First-principles data

O3 adsorbed on fluorinated rutile GeO2(110), with 5.6 terminal F and 5.6 bridging F per nm², coverage 0.93 per nm², intact
functional: r²SCAN+rVV10
minimum nonbonded O(ads)···F(surf) distance: 2.83 Å
maximum change in O–O bond length upon adsorption: 0.000 Å